We ran MS0 on Fr2GeCl4 (I4/mmm) and found that its theoretical E_gap is 1.88 eV.
We ran r2SCAN+SOC on YZrSb2 (R-3m) and found that its E_form is -1.06 eV per atom.
We ran GGA-PBEsol on CaMgIn (P4/nmm) (at a pressure of 4 GPa) and found that its wavenumber of the lowest-lying optical phonon at the Brillouin zone centre (negative if imaginary) is 75.90 1/cm.
We ran CHGNet 0.3.0 (machine-learned potential) on Pb2Sb2O4BrCl (Amm2) (-1.6% uniaxial strain along [001]) (remark: doubtful: it relaxed to a cell whose proportions differ from the given one's by over 8%) and found that its V/N is 20.9 Å³/atom.
We ran mBJ on PbHgSSe (P3m1) (remark: doubtful) and found that its conduction-band effective mass is 0.24 m0.
When YNiMnZn (R3m) is calculated with r²SCAN, the density of states within about 0.2 eV of the Fermi energy is 0.513 states/eV per atom, the mean carrier speed at the Fermi energy is 3.706 10⁵ m/s, the spin polarization near EF is 8.43 % and the largest single-site spin moment (m_max) is 3.843 μB.
When NiCoO2 (R-3m) ((0001) biaxial strain, ε = +3.6%) is calculated with r2SCAN-L, the V/N is 10.1 Å³/atom.
We ran rSCAN on Cd4S2SeTe (I-4) and found that its V/N is 28.5 Å³/atom.